crystal & observed & functional & DMC cohesive energy [eV atom⁻¹] \\
\hline
anticotunnite Rb$_2$S & Rb2S (antifluorite, Fm-3m): cohesive energy 189 kcal/mol, or 2.732 eV per atom & diffusion Monte Carlo on cohesion (with LDA's fixed nodes) & 2.77 \\